Within r²SCAN, tetragonal Mg$_4$IrCu (I422) is found to have an energy of formation of -0.28 eV per atom.